When S₄SiTlY (space group P2₁2₁2₁, orthorhombic) is calculated with r2SCAN+rVV10, the volume per atom is 24.3 A^3/atom. We ran r2SCAN on calcium magnesium orthosilicate (space group Pnma, orthorhombic) and found that its average Ca Bader charge is 1.61 e, its average Mg Bader charge is 1.77 e, its average Si Bader charge is 3.30 e and its average O Bader charge is -1.67 e. When Cd₉K₁₄Tl₂₁ (space group P6̄2m, hexagonal) is calculated with r2SCAN, the distance between nearest cadmium atoms is 2.85 Å, the dNN(Cd–Tl) is 2.99 Å, the distance between nearest thallium atoms is 3.10 Å, the dNN(K–Tl) is 3.57 Å and the dNN(K–Cd) is 3.68 Å. When PbGdCuS3 (space group Cmcm) is calculated with r2SCAN, the dNN(Cu–S) is 2.32 Å, the dNN(Gd–S) is 2.76 Å and the dNN(Pb–S) is 3.04 Å.